Computed values

BaSrF2Cl2 [Imma], -0.5% uniaxial strain along [010] / GGA-PBE / lattice parameter a 6.085 angstrom / b 6.092 angstrom / c lattice constant 14.40 angstrom / mass density 4.153 g/cc / mean distance to the closest neighbouring atom 2.769 angstrom / shortest Ba–neighbor distance in the first coordination shell 2.675 angstrom
Li4AsH [I4_1/a] / GGA-PBEsol / lattice parameter a 5.335 angstrom / c lattice constant 12.49 angstrom / mass density 1.938 g/cc / mean distance to the closest neighbouring atom 1.974 angstrom / shortest H–neighbor distance in the first coordination shell 1.864 angstrom / d_max from H to its first coordination shell 1.864 angstrom
MgAgCu [Imma], uniaxially strained by +1% along [010] / GGA-PBEsol / lattice parameter a 4.962 angstrom / b 5.512 angstrom / c lattice constant 7.177 angstrom / mass density 6.623 g/cc / mean distance to the closest neighbouring atom 2.659 angstrom / shortest Ag–neighbor distance in the first coordination shell 2.580 angstrom
Ga2AlSb3 [P3m1], (0001) biaxial strain, ε = -0.8% / GGA-PBE / lattice parameter a 4.348 angstrom / c lattice constant 21.74 angstrom / mass density 4.961 g/cc / mean distance to the closest neighbouring atom 2.675 angstrom / shortest Sb–neighbor distance in the first coordination shell 2.673 angstrom / d_max from Sb to its first coordination shell 2.705 angstrom
hexagonal GST147, (0001) biaxial strain, ε = +2% / rVV10 / lattice parameter a 4.465 angstrom / c lattice constant 23.43 angstrom / mass density 5.962 g/cc / mean distance to the closest neighbouring atom 3.096 angstrom / shortest Sb–neighbor distance in the first coordination shell 3.078 angstrom / d_max from Sb to its first coordination shell 3.267 angstrom [experiment: unstrained GeSb4Te7 (hexagonal, P-3m1): a = 4.21, c = 23.65 Å; unstrained GeSb4Te7 (trigonal, P-3m1): density 6.503 g/cm³ (calculated from lattice parameters)]
LuSi2NbO8 [I-4m2] / GGA-PBEsol / lattice parameter a 6.592 angstrom / c lattice constant 5.926 angstrom / mass density 5.829 g/cc / mean distance to the closest neighbouring atom 1.714 angstrom / shortest Lu–neighbor distance in the first coordination shell 2.154 angstrom / d_max from Lu to its first coordination shell 2.318 angstrom
SnSi2 [P3m1] / r²SCAN / lattice parameter a 4.097 angstrom / c lattice constant 20.36 angstrom / mass density 3.923 g/cc / mean distance to the closest neighbouring atom 2.452 angstrom
Al3V3N8 [R3] / GGA-PBEsol / lattice parameter a 9.699 angstrom / c lattice constant 5.856 angstrom / mass density 3.612 g/cc / mean distance to the closest neighbouring atom 1.777 angstrom
BiInSe3, sheet / GGA-PBEsol / lattice parameter a 4.030 angstrom / mean distance to the closest neighbouring atom 2.781 angstrom / vertical distance between the top and bottom atoms 6.645 angstrom
SnGeSiO6 [P2] / GGA-PBEsol / lattice parameter a 5.364 angstrom / b 5.992 angstrom / c lattice constant 5.496 angstrom / mass density 3.369 g/cc / mean distance to the closest neighbouring atom 1.692 angstrom / angle β between the conventional lattice vectors a and c 118.4 degrees
Ga3AlP2As2 [Amm2], -2.4% uniaxial strain along [010] / GGA-PBE / lattice parameter a 3.978 angstrom / b 7.759 angstrom / c lattice constant 11.36 angstrom / mass density 4.243 g/cc / mean distance to the closest neighbouring atom 2.403 angstrom / shortest Al–neighbor distance in the first coordination shell 2.396 angstrom
WMo3S8 [Imm2], uniaxially strained by -3% along [001] / r2SCAN+D3(BJ) / lattice parameter a 3.195 angstrom / b 24.77 angstrom / c lattice constant 5.327 angstrom / mass density 5.737 g/cc / mean distance to the closest neighbouring atom 2.377 angstrom / shortest Mo–neighbor distance in the first coordination shell 2.376 angstrom
La2FeCo17Ge8 [Fmmm] / GGA-PBE / lattice parameter a 11.13 angstrom / b 11.28 angstrom / c lattice constant 11.89 angstrom
Y2ScAlO6 [P-6m2], at 9 gigapascals / GGA-PBEsol / lattice parameter a 3.457 angstrom / c lattice constant 11.53 angstrom / mass density 4.810 g/cc / mean distance to the closest neighbouring atom 1.978 angstrom / shortest Al–neighbor distance in the first coordination shell 1.769 angstrom / d_max from Al to its first coordination shell 1.769 angstrom
Ba4HfO6 [R-3c], +0.5% uniaxial strain along [0001] / GGA-PBEsol / lattice parameter a 10.31 angstrom / c lattice constant 12.91 angstrom / mass density 6.908 g/cc / mean distance to the closest neighbouring atom 2.348 angstrom / shortest Hf–neighbor distance in the first coordination shell 2.116 angstrom / d_max from Hf to its first coordination shell 2.116 angstrom
Li3Co2NiO6 [C2/m] / GGA-PBEsol / lattice parameter a 12.48 angstrom / b 2.808 angstrom / c lattice constant 5.643 angstrom / mass density 5.051 g/cc / mean distance to the closest neighbouring atom 1.932 angstrom / angle β between the conventional lattice vectors a and c 102.7 degrees
SnZrO3 [Pm-3m], starting from the Pm-3m structure / GGA-PBEsol / lattice parameter a 4.128 angstrom / mass density 6.090 g/cc / mean distance to the closest neighbouring atom 2.235 angstrom / shortest interatomic distance involving Sn 2.919 angstrom
GeSiO4 [C2], (001) biaxial strain, ε = -0.75% / GGA-PBE / lattice parameter a 5.007 angstrom / b 8.927 angstrom / c lattice constant 8.547 angstrom / mass density 2.865 g/cc / mean distance to the closest neighbouring atom 1.657 angstrom / shortest O–neighbor distance in the first coordination shell 1.617 angstrom
rhombohedral perovskite potassium niobium oxide, (0001) biaxial strain, ε = +0.8% / GGA-PBE / lattice parameter a 5.781 angstrom / c lattice constant 7.035 angstrom / mass density 4.404 g/cc / mean distance to the closest neighbouring atom 2.070 angstrom / shortest O–neighbor distance in the first coordination shell 1.891 angstrom / d_max from O to its first coordination shell 1.891 angstrom [experiment: unstrained KNbO3 (distorted perovskite, Amm2): density 4.62 g/cm³]
HfW2MoN4 [P-3m1] / r²SCAN / lattice parameter a 2.886 angstrom / c lattice constant 11.59 angstrom / mass density 13.87 g/cc / mean distance to the closest neighbouring atom 2.197 angstrom / shortest Mo–neighbor distance in the first coordination shell 2.197 angstrom / d_max from Mo to its first coordination shell 2.197 angstrom
Sr3Ru2NiO9 [Cmcm] / PBE+U / lattice parameter a 5.664 angstrom / b 9.795 angstrom / c lattice constant 13.77 angstrom
In2TeSe [P4/mmm] / r²SCAN / lattice parameter a 3.706 angstrom / c lattice constant 7.618 angstrom / mass density 6.922 g/cc / mean distance to the closest neighbouring atom 3.198 angstrom / shortest In–neighbor distance in the first coordination shell 3.155 angstrom / d_max from In to its first coordination shell 3.706 angstrom
Li2MnFeF7 [Imm2] / PBE+U / lattice parameter a 7.672 angstrom / b 10.85 angstrom / c lattice constant 6.998 angstrom
quartz (silicon dioxide) [P3_121], (0001) biaxial strain, ε = +1.5% / GGA-PBEsol / lattice parameter a 5.033 angstrom / c lattice constant 5.443 angstrom / mass density 2.507 g/cc / mean distance to the closest neighbouring atom 1.621 angstrom / shortest Si–neighbor distance in the first coordination shell 1.621 angstrom / d_max from Si to its first coordination shell 1.624 angstrom [experiment: unstrained SiO2 (quartz, P3121): a = 4.9, c = 5.39 Å; unstrained SiO2 (α-quartz (low quartz), P3121): density 2.65 g/cm³]